DFT results

Within optB86b-vdW, Al2InGaTe2SeS (Cm) (remark: doubtful: it includes the strain energy of another functional's geometry) is found to have a formation energy referenced to the Cm phases of In3GaTe2SeS and Al3GaTe2SeS of -8.518 meV/atom.